With HISS+SOC, we obtain for ZnSnAsSb(010) surface [No. 9] (4.3 Å slab) an E_vac − E_VBM of 5.5 eV.